Calculated properties

| compound | symmetry | case | method | result | lab value |
|---|---|---|---|---|---|
| Mo3N2 | R3m | - | r2SCAN | calculated band-gap energy 0.00 eV | - |
| ordered Cd$_{0.5}$Hg$_{0.5}$Co$_2$O$_4$ | F$\bar{4}$3m | - | PBEsol | electron effective mass 0.75 m₀ | - |
| Cd5S2SeTe2 | I-4m2 | +2.4% uniaxial strain along [001] | PBE | strain energy E$_s$ 1.312 meV/atom; uniaxial stress (tension positive) 0.596 GPa | - |
| L10 NiPt | P4/mmm | - | RPBE | total magnetic moment per atom 0.56 μB/atom | NiPt (disordered, Fm-3m): saturation moment per atom 0.25 μB (disordered, vibrating sample magnetometer) |
| Ti3ReS5Se3 | P3m1 | on the lattice of Mo3ReS5Se3 | vdW-DF-cx | near-Fermi-level density of states (DOS, window half-width ≈ 0.4 eV) 0.567 states/eV per atom; largest local magnetic moment (spin contribution) 0.000 Bohr magnetons | - |
| L10 MnGa | P4/mmm | - | PBE | volume per atom 13.4 A^3/atom | - |
| HfZrSe4 | I-4m2 | +3% uniaxial strain along [001] | PET-OMat-S+D3(BJ) (machine-learned potential) | strain energy E$_s$ 2.763 meV/atom; uniaxial stress (tension positive) 1.177 GPa | - |
| ordered Ti$_{0.5}$Hf$_{0.5}$O$_2$ | Cmmm | - | LDA | electron effective mass 0.92 m₀ | - |